Calculated properties

Crystal  Space group  System  Theory  Remark  Result
trigonal KMn3Sb4(10-14) surface  P-3m1  -  r2SCAN  -  specific surface energy 0.51 J/m^2
monoclinic Ag16In7Ga8MoTe16Se16  P2  -  r2SCAN+rVV10  -  volume per atom 28.6 A^3/atom
CsNi2B2  C2/m  -  r2SCAN  -  net magnetic moment μ 0.00 μB/atom
triclinic scandium zirconate (Sc4Zr3O12)  P-1  -  G₀W₀@r2SCAN (with r2SCAN's spin-orbit coupling added)  -  calculated G0W0+SOC direct band gap 6.43 eV; calculated energy of the minimum direct gap above Eg in G₀W₀ with SO coupling 0.03 eV
tetragonal NiPd3  P4/nmm  -  r2SCAN  -  modulus of elasticity in shear 63 GPa; elastic modulus (E) 171 GPa
trigonal LiBi4S7  P-3m1  -  r2SCAN+rVV10  -  formation energy per atom -0.48 eV per atom
orthorhombic Ba3Sn(PF6)8  Amm2  -  HSE06+D3  -  volume per atom 15.0 A^3/atom
RbGaSi2S6  P1  -  r2SCAN  -  ρ_calc 2.83 g/cm³; energy above the lowest-energy combination of other phases -31 meV per atom; E_coh 4.06 eV per atom
Th3Si4  Immm  (001) surface  r2SCAN  -  E_vac − EF 2.63 eV
Nb2N3  P-4m2  (001) surface  r2SCAN  -  E_vac − EF 5.29 eV
hexagonal BaTh10MgP12  P6_3/mmc  -  r2SCAN  -  calculated energy band gap 0.00 eV
Ti2Cu2GeSi  Pmn21  (120) surface, slab: large  RPBE  -  DFT-RPBE adsorption energy E_ads of H -0.39 eV
full-Heusler Fe2NbAl  Fm-3m  -  r2SCAN  -  volume per atom 12.7 A^3/atom
tetragonal Ba3Sc2O5Cl2  I4/mmm  -  HSE06  -  volume per atom 18.2 A^3/atom
monoclinic KSr2Y2Ge2O8(AsO4)  P2_1/m  -  HSE06  -  net magnetic moment μ 0.00 μB/atom
orthorhombic KCu2NiO6  Cmcm  -  r2SCAN  the magnetic order is undecided  site magnetic moment (max.) 0.74 μB; magnetic polarization J 0.26 T; absolute spin polarisation at the Fermi level 100 %; energy change from FM to the most stable non-FM ordering 0.0 meV per magnetic atom